We ran HISS on a N_O center in theta-Al2O3 (O site, CN = 3 (Al), d_avg = 1.79 Å, M = 0 μB (q = +1), 1 μB (q = 0)) (remark: a lower electronic state was found; such values missed their lab check) and found that its ΔE_rel at q = +1, initial geometry q = 0 is 2.42 eV, its Huang–Rhys factor S for relaxation in charge state +1 from the geometry of charge state 0 is 26, its effective vibrational energy ħΩ of the charge +1 state along the +1/0 configuration coordinate is 90 meV, its ΔE_rel at q = 0, initial geometry q = +1 is 5.14 eV, its Huang–Rhys factor S for relaxation in charge state 0 from the geometry of charge state +1 is 110 and its effective vibrational energy ħΩ of the charge 0 state along the +1/0 configuration coordinate is 46 meV.